Computed values

## CoB2 in P63/mmc, no. 194
DFT (PBEsol) results
frequency of the lowest Γ-point optical mode (negative values denote imaginary frequencies): 254.6 cm-1

## BaCu2Al in R-3m, +0.75% uniaxial strain along [0001]
DFT (LDA) results
frequency of the lowest Γ-point optical mode (negative values denote imaginary frequencies): 60.77 cm-1

## PbZr2Ba3O9 in P-3m1, no. 164, -0.75% biaxial strain in the (0001) plane
DFT (PBEsol) results
frequency of the lowest Γ-point optical mode (negative values denote imaginary frequencies): 19.40 cm-1
mean electronic dielectric constant ε∞: 5.075
n_avg (long-wavelength limit, mean over directions): 2.253
optical birefringence (extraordinary minus ordinary): 0.007

## NiSbO2 in C2221, no. 20, +3% uniaxial strain along [100]
MACE-MPA-0 (machine-learned potential) results
remark: doubtful: it relaxed to a cell whose proportions differ from the given one's by over 8%
frequency of the lowest Γ-point optical mode (negative values denote imaginary frequencies): -131.5 cm-1

## Ti6SeO5 in P-62m, no. 189, +1% biaxial strain in the (10-10) plane
GFN1-xTB (tight binding) results
frequency of the lowest Γ-point optical mode (negative values denote imaginary frequencies): -123.9 cm-1

## Zn2HgS3 in P63mc, no. 186
DFT (PBEsol) results
frequency of the lowest Γ-point optical mode (negative values denote imaginary frequencies): 22.51 cm-1

## ZrNa2O3 in Cmmm, no. 65
DFT (PBEsol) results
remark: doubtful: two programs disagree under PBEsol
frequency of the lowest Γ-point optical mode (negative values denote imaginary frequencies): -47.53 cm-1

## TaRhPt in Imm2
PET-OMAD-S (machine-learned potential) results
frequency of the lowest Γ-point optical mode (negative values denote imaginary frequencies): 103.3 cm-1

## MoWV2 in Fm-3m, no. 225
DFT (r2SCAN) results
frequency of the lowest Γ-point optical mode (negative values denote imaginary frequencies): 192.8 cm-1

## LuGeNO2 in Imma, no. 74, on the lattice of LaGeNO2
DFT (PBEsol) results
frequency of the lowest Γ-point optical mode (negative values denote imaginary frequencies): -175.0 cm-1

## ScGaAl in P4/nmm
MACE-MPA-0 (machine-learned potential) results
frequency of the lowest Γ-point optical mode (negative values denote imaginary frequencies): 78.94 cm-1

## In3GaSeS3 in Pm, -3% biaxial strain in the (001) plane, other dimensions held
DFT (r2SCAN) results
frequency of the lowest Γ-point optical mode (negative values denote imaginary frequencies): 43.63 cm-1

## Ge7C in Amm2, +1.6% biaxial strain in the (001) plane
DFT (PBEsol) results
frequency of the lowest Γ-point optical mode (negative values denote imaginary frequencies): 51.93 cm-1

## Mo2TiSi2C5 in R3m, no. 160, -1% biaxial strain in the (0001) plane
DFT (r2SCAN) results
frequency of the lowest Γ-point optical mode (negative values denote imaginary frequencies): 52.74 cm-1

## CoZrGe in P4/nmm, no. 129
hybrid DFT (HSE06) results
frequency of the lowest Γ-point optical mode (negative values denote imaginary frequencies): 125.8 cm-1

## Pd2B in Pnnm
hybrid DFT (HSE06) results
frequency of the lowest Γ-point optical mode (negative values denote imaginary frequencies): 98.99 cm-1